Compound; Symmetry; Functional; Calculated band gap [eV]
SrHf(PO4)2; C2/c; HSE06; 6.95
barium titanium niobium oxide (BaTi2Nb2O6); P4/mmm; HSE06; 0.00